Computed values

When an Ir_i center in monoclinic HfO2 in P21/c (charge -1, atom: Hf with 7 O at 2.05 to 2.37 Å and 1 Ir at 2.63 Å, 2.6 Å from the defect) is calculated with r2SCAN ΔSCF (remark: such values missed their lab check, which had only other elements; the frozen core may make Hf's shifts 10 to 20% too large), the Hf 4f initial-state CLS vs. defect-free bulk is -0.44 eV.